PtGe4S2Se3 (space group R3m) / hybrid DFT (HSE06) / E_form: -0.1 eV atom⁻¹